DFT results

MnIrCoSn [F-43m, No. 216] | r2SCAN | formation energy -0.3 eV per atom
SrPdFeSb2 [F222, No. 22] | PBEsol | formation energy -0.5 eV per atom
Cd3ZnSSe3 [P3m1] | PBEsol | formation energy -0.6 eV per atom
ordered Ba0.25Sr0.5Ca0.25Hf0.5Ti0.5O3 [R3m, No. 160] | PBEsol | formation energy -3.4 eV per atom
Sb2CuCS2 [P3m1, No. 156] | SevenNet-0 (machine-learned potential) (remark: doubtful: it relaxed to a cell whose proportions differ from the given one's by over 8%) | formation energy 0.4 eV per atom
BaSbO3 [C2/m, No. 12] | HSE06 | formation energy -2.1 eV per atom
C2H6Cl2SO [P21] | r2SCAN+D3(BJ) | formation energy -0.3 eV per atom
LaFe2Ga [P63/mmc, No. 194] | MACE-MPA-0 (machine-learned potential) | formation energy -0.2 eV per atom
Pd3Si [Pm-3m, No. 221] | PBEsol | formation energy -0.5 eV per atom [expt.: Pd3Si (Pnma): formation enthalpy = -253 kJ/mol (298 K)]
Ba2BiH [P4/nmm] | PET-OMat-S (machine-learned potential) | formation energy -0.8 eV per atom
Ba2Ag4Sn3Pb [P-4m2] | PBEsol | formation energy -0.4 eV per atom
SrVNiAs2 [I-4m2, No. 119] | HSE06 (remark: doubtful: it includes the strain energy of another functional's geometry) | formation energy -0.9 eV per atom
LaNiAs2 [P4/nmm, No. 129] | PBEsol | formation energy -0.9 eV per atom
Mo4SiC2P [P-6m2, No. 187] | PBEsol | formation energy -0.2 eV per atom
PuGa [Pm-3m, No. 221] | r2SCAN | formation energy -0.5 eV per atom
Co4CuSe8 [F-43m, No. 216] | r2SCAN | formation energy -0.3 eV per atom
Ir3Ni [P4/mmm] | RPA@PBEsol (remark: doubtful: it includes the strain energy of another functional's geometry) | formation energy 0.0 eV per atom
Ta2Co3NiSi4 [C222] | WC (remark: doubtful: it includes the strain energy of another functional's geometry) | formation energy -0.5 eV per atom
Al3In2N2Sb3 [Cm] | r2SCAN | formation energy -0.3 eV per atom
copper aluminium ditelluride [P42/m, No. 84] | PBEsol+D3 (remark: doubtful: it includes the strain energy of another functional's geometry) | formation energy -0.1 eV per atom
ordered CaHf0.25Zr0.75S3 [Pm, No. 6] | r2SCAN | formation energy -2.0 eV per atom
Na2SnH5F [I4mm, No. 107] | PBEsol | formation energy -0.4 eV per atom
Ta8Ru3Cu [P4/mmm, No. 123] | BEEF-vdW | formation energy -0.2 eV per atom
GeSiC2 [P3m1] | PET-OMat-S (machine-learned potential) | formation energy 0.5 eV per atom
Ni7Ga3 [C2/m, No. 12] | PBEsol | formation energy -0.4 eV per atom
ZrTa3 [Fm-3m, No. 225] | HSE06 | formation energy 0.1 eV per atom
Hg2Cd4S2Te3Se [Cm] | r2SCAN | formation energy -0.5 eV per atom
WNbO4 [I41md, No. 109] | LDA (remark: doubtful: it includes the strain energy of another functional's geometry) | formation energy -2.7 eV per atom
Ti6CoS2 [P-62m] | PET-OMat-S (machine-learned potential) | formation energy -0.8 eV per atom
Pb2CN2Cl2 [C2/m, No. 12] | HSE06 (remark: doubtful: it includes the strain energy of another functional's geometry) | formation energy -0.5 eV per atom
SrPd2In [Pmmn, No. 59] | SevenNet-l3i5 (machine-learned potential) | formation energy -0.7 eV per atom
C7H5I2NO2 [P-1, No. 2] | LDA (remark: doubtful: it includes the strain energy of another functional's geometry) | formation energy -0.2 eV per atom